H-terminated Si(001)-(2×1) under −3.0% biaxial strain, neutral Bi atom on Si's site, 2.22 nm² surface cell | RPBE//r2SCAN+rVV10 (remark: r2SCAN+rVV10 missed its lab check; a state is metallic, and so sensitive to the k-mesh) | segregation energy from the ninth atomic layer to the top atomic layer, with that site's H gone to the gas as ½ H2 (negative if favourable) -1.95 eV